Computed values

## reaction HBr + GaCl2(AsH2)(H2O) → AsH3 + GaBrCl2(H2O) in aqueous solution, 1 molar in pure water, molecules treated as undissociated, explicit solvent omitted
ωB97M-V/C-PCM//B3LYP-D4 results
remark: checked against only a few measurements
ΔG of reaction (25 °C): -58.4 kJ mol⁻¹

## the aqueous reaction CH3C(O)OOH + Si(OH)3(GeH3) → CH3COOH + Si(OH)3(OGeH3), undissociated molecules at 1 mol/L in pure water, no explicit solvent
PBE0-D3(BJ)/SMD//B3LYP-D4 results
remark: checked against only a few measurements
ΔG of reaction (25 °C): -449.8 kJ mol⁻¹

## aqueous reaction Si(CH3)3(OSi(CH3)3) + H2O → Si(OH)(CH3)3 + Si(OH)(CH3)3, 1 molar in pure water, molecules treated as undissociated, explicit solvent omitted
ωB97M-V/C-PCM//B3LYP-D4 results
remark: checked against only a few measurements
ΔG of reaction (25 °C): 4.8 kJ mol⁻¹

## the aqueous reaction H2O + H15FOSi10 (SMILES O[Si]1(F)[SiH]2[SiH2][SiH]3[SiH2][SiH]([SiH2]2)[SiH2][SiH]1[SiH2]3) → H17FO2Si10 (SMILES O[Si](O)(F)[SiH]1[SiH2][SiH]2[SiH2][SiH2][SiH2][SiH]([SiH2]2)[SiH2]1), undissociated molecules at 1 mol/L in pure water, no explicit solvent
r2SCAN-D4/SMD//B3LYP-D4 results
remark: checked against only a few measurements
ΔG of reaction (25 °C): -75.4 kJ mol⁻¹

## reaction H2O + GeH2(GeH3)2 → H2 + GeH(OH)(GeH3)2 in aqueous solution, 1 molar in pure water, molecules treated as undissociated, explicit solvent omitted
PBE0-D3(BJ)/SMD//B3LYP-D4 results
remark: checked against only a few measurements
ΔG of reaction (25 °C): 11.6 kJ mol⁻¹

## the aqueous reaction H2O2 + SiH(OSiH3)3 → Si(OOH)(OSiH3)3 + H2, undissociated molecules at 1 mol/L in pure water, no explicit solvent
PBE0-D3(BJ)/SMD//B3LYP-D4 results
remark: checked against only a few measurements
ΔG of reaction (25 °C): -51.0 kJ mol⁻¹

## H2O + Ge(OH)3(OGeF(OH)2) → GeF(OH)3 + Ge(OH)4 (in water), 1 molar in pure water, molecules treated as undissociated, explicit solvent omitted
ωB97M-V/C-PCM//B3LYP-D4 results
remark: checked against only a few measurements
ΔG of reaction (25 °C): -3.8 kJ mol⁻¹

## the aqueous reaction HF + H14Si9 (SMILES [SiH2]1[SiH]2[SiH2][SiH]3[SiH2][SiH]1[SiH2][SiH]3[SiH2]2) → H15FSi9 (SMILES F[SiH]1[SiH2][SiH]2[SiH2][SiH2][SiH2][SiH]([SiH2]1)[SiH2]2), undissociated molecules at 1 mol/L in pure water, no explicit solvent
ωB97M-V/SMD//B3LYP-D4 results
remark: checked against only a few measurements; the continuum hydrates HF too weakly
ΔG of reaction (25 °C): -72.1 kJ mol⁻¹
electronic energy difference ΔEel (products minus reactants): -100.7 kJ mol⁻¹

## aqueous reaction CH3COOH + Si(OH)3(OAl(OH)2(H2O)) → Al(OH)2(OC(O)(CH3))(H2O) + Si(OH)4, 1 molar in pure water, molecules treated as undissociated, explicit solvent omitted
PBE0-D3(BJ)/SMD//B3LYP-D4 results
remark: checked against only a few measurements
ΔG of reaction (25 °C): 5.2 kJ mol⁻¹

## reaction Si(OH)(NH2)(SiH3)2 + H2O2 → Si(OH)(NH2)(SiH3)(OSiH3) + H2O in aqueous solution, 1 molar in pure water, molecules treated as undissociated, explicit solvent omitted
r2SCAN-D4/SMD//B3LYP-D4 results
remark: checked against only a few measurements
ΔG of reaction (25 °C): -529.6 kJ mol⁻¹

## reaction SiF(SiH3)3 + NH3 → HF + Si(NH2)(SiH3)3 in aqueous solution, 1 molar in pure water, molecules treated as undissociated, explicit solvent omitted
ωB97M-V/C-PCM//B3LYP-D4 results
remark: checked against only a few measurements
ΔG of reaction (25 °C): 68.7 kJ mol⁻¹

## reaction HF + SiCl(OSiH3)3 → HCl + SiF(OSiH3)3 in aqueous solution, 1 molar in pure water, molecules treated as undissociated, explicit solvent omitted
ωB97M-V/SMD//B3LYP-D4 results
remark: checked against only a few measurements; the continuum hydrates HF too weakly
ΔG of reaction (25 °C): -41.6 kJ mol⁻¹
electronic energy difference ΔEel (products minus reactants): -39.8 kJ mol⁻¹

## reaction H2O + Si(OH)3(SiH2OH) → SiH3(OH) + Si(OH)4 in aqueous solution, 1 molar in pure water, molecules treated as undissociated, explicit solvent omitted
ωB97M-V/C-PCM//B3LYP-D4 results
remark: checked against only a few measurements
ΔG of reaction (25 °C): -142.7 kJ mol⁻¹

## CH3COOH + Si(OH)3(NH2) = Si(OH)3(OC(O)(CH3)) + NH3 (aqueous, forward reaction), 1 molar in pure water, molecules treated as undissociated, explicit solvent omitted
PBE0-D3(BJ)/SMD//B3LYP-D4 results
remark: checked against only a few measurements
ΔG of reaction (25 °C): -17.3 kJ mol⁻¹

## reaction Si(CH3)(OSiH3)3 + H2O2 → Si(OCH3)(OSiH3)3 + H2O in aqueous solution, 1 molar in pure water, molecules treated as undissociated, explicit solvent omitted
ωB97M-V/C-PCM//B3LYP-D4 results
remark: checked against only a few measurements
ΔG of reaction (25 °C): -323.7 kJ mol⁻¹

## the aqueous reaction H2O + SiH(OH)2(NHSiH3) → SiH3(NH2) + SiH(OH)3, undissociated molecules at 1 mol/L in pure water, no explicit solvent
ωB97M-V/C-PCM//B3LYP-D4 results
remark: checked against only a few measurements
ΔG of reaction (25 °C): -41.7 kJ mol⁻¹

## reaction SiH2F2 + H2O2 → H2O + SiHF2(OH) in aqueous solution, 1 molar in pure water, molecules treated as undissociated, explicit solvent omitted
ωB97M-V/C-PCM//B3LYP-D4 results
remark: checked against only a few measurements
ΔG of reaction (25 °C): -451.7 kJ mol⁻¹

## NH2OH + Mo(O)2(OH)(OMo(O)2(OH)) → Mo(O)2(OH)(ONH2) + Mo(O)2(OH)2 (in water), 1 molar in pure water, molecules treated as undissociated, explicit solvent omitted
PBE0-D3(BJ)/SMD//B3LYP-D4 results
remark: checked against only a few measurements
ΔG of reaction (25 °C): -23.5 kJ mol⁻¹

## the aqueous reaction H2O2 + H14OSi9 (SMILES O[Si]12[SiH2][SiH]3[SiH2][SiH]([SiH2][SiH]1[SiH2]3)[SiH2]2) → H2O + H14O2Si9 (SMILES O[Si]12O[SiH]3[SiH2][SiH]([SiH2][SiH]([SiH2]3)[SiH2]1)[SiH2]2), undissociated molecules at 1 mol/L in pure water, no explicit solvent
ωB97M-V/C-PCM//B3LYP-D4 results
remark: checked against only a few measurements
ΔG of reaction (25 °C): -508.4 kJ mol⁻¹

## reaction H2O + GeH(GeH3)3 → GeH4 + GeH(OH)(GeH3)2 in aqueous solution, 1 molar in pure water, molecules treated as undissociated, explicit solvent omitted
r2SCAN-D4/SMD//B3LYP-D4 results
remark: checked against only a few measurements
ΔG of reaction (25 °C): 15.5 kJ mol⁻¹

## HF + Si(OH)3(OGe(OH)3) → SiF(OH)3 + Ge(OH)4 (in water), 1 molar in pure water, molecules treated as undissociated, explicit solvent omitted
LC-ωPBE-D3(BJ)/SMD//B3LYP-D4 results
remark: checked against only a few measurements; the continuum hydrates HF too weakly
ΔG of reaction (25 °C): -36.3 kJ mol⁻¹

## the aqueous reaction H3PO4 + In(OH)2(SbH2)(H2O) → P(O)(OH)2(OIn(OH)2(H2O)) + SbH3, undissociated molecules at 1 mol/L in pure water, no explicit solvent
LC-ωPBE-D3(BJ)/SMD//B3LYP-D4 results
remark: checked against only a few measurements
ΔG of reaction (25 °C): 3.9 kJ mol⁻¹

## the aqueous reaction HF + Si(OH)(NH2)2(NHSiH3) → SiH3(NH2) + SiF(OH)(NH2)2, undissociated molecules at 1 mol/L in pure water, no explicit solvent
ωB97M-V/C-PCM//B3LYP-D4 results
remark: checked against only a few measurements
ΔG of reaction (25 °C): -83.0 kJ mol⁻¹

## reaction Si(NH2)2(OSiH3)(NHSiH3) + H2O → SiH3(NH2) + Si(OH)(NH2)2(OSiH3) in aqueous solution, 1 molar in pure water, molecules treated as undissociated, explicit solvent omitted
DLPNO-CCSD(T)/CBS//B3LYP-D4 plus ωB97M-V/SMD solvation results
remark: checked against only a few measurements
ΔG of reaction (25 °C): -35.8 kJ mol⁻¹

## reaction CH3C(O)OOH + Si(SiH3)4 → CH3COOH + Si(SiH3)3(OSiH3) in aqueous solution, 1 molar in pure water, molecules treated as undissociated, explicit solvent omitted
ωB97M-V/C-PCM//B3LYP-D4 results
remark: checked against only a few measurements
ΔG of reaction (25 °C): -468.4 kJ mol⁻¹

## the aqueous reaction H2O2 + Ge(OH)2(SiH3)2 → Ge(OH)2(OOH)(SiH3) + SiH4, undissociated molecules at 1 mol/L in pure water, no explicit solvent
ωB97M-V/SMD//B3LYP-D4 results
remark: checked against only a few measurements
ΔG of reaction (25 °C): -30.6 kJ mol⁻¹
electronic energy difference ΔEel (products minus reactants): -24.6 kJ mol⁻¹

## reaction SiHF2(SiH3) + H2O → SiF2(OH)(SiH3) + H2 in aqueous solution, 1 molar in pure water, molecules treated as undissociated, explicit solvent omitted
r2SCAN-D4/SMD//B3LYP-D4 results
remark: checked against only a few measurements
ΔG of reaction (25 °C): -102.9 kJ mol⁻¹

## the aqueous reaction HF + Hf(OH)3(OHf(OH)3) → HfF(OH)3 + Hf(OH)4, undissociated molecules at 1 mol/L in pure water, no explicit solvent
r2SCAN-D4/SMD//B3LYP-D4 results
remark: checked against only a few measurements; the continuum hydrates HF too weakly
ΔG of reaction (25 °C): -50.1 kJ mol⁻¹

## aqueous reaction H2SO4 + In(OH)2(OIn(OH)2(H2O))(H2O) → S(O)2(OH)(OIn(OH)2(H2O)) + In(OH)3(H2O), 1 molar in pure water, molecules treated as undissociated, explicit solvent omitted
ωB97M-V/C-PCM//B3LYP-D4 results
remark: checked against only a few measurements
ΔG of reaction (25 °C): -23.2 kJ mol⁻¹

## reaction HF + SiCl(OSiH3)3 → SiFCl(OSiH3)2 + SiH3(OH) in aqueous solution, 1 molar in pure water, molecules treated as undissociated, explicit solvent omitted
DLPNO-CCSD(T)/CBS//B3LYP-D4 plus ωB97M-V/SMD solvation results
remark: checked against only a few measurements; the continuum hydrates HF too weakly
ΔG of reaction (25 °C): -18.3 kJ mol⁻¹

## the aqueous reaction S(O)2(OH)(OOH) + SiH(SiH3)3 → H2SO4 + Si(OH)(SiH3)3, undissociated molecules at 1 mol/L in pure water, no explicit solvent
DLPNO-CCSD(T)/CBS//B3LYP-D4 plus ωB97M-V/SMD solvation results
remark: checked against only a few measurements
ΔG of reaction (25 °C): -421.6 kJ mol⁻¹

## the aqueous reaction Si(CH3)3(OSiH3) + NH2OH → Si(CH3)3(ONH2) + SiH3(OH), undissociated molecules at 1 mol/L in pure water, no explicit solvent
DLPNO-CCSD(T)/CBS//B3LYP-D4 plus ωB97M-V/SMD solvation results
remark: checked against only a few measurements
ΔG of reaction (25 °C): 18.7 kJ mol⁻¹